Simulation summary

We ran DFT-r2SCAN on Pd diffusion along the Σ5(310)[001] STGB in fcc Au (remark: this method missed its lab check) and found that its relative energy of substitutional Pd, referenced to the most stable Pd state there is 0.00 eV and its ΔE(Pd_Au–V_Au) vs. the lowest-energy Pd configuration there is 0.20 eV.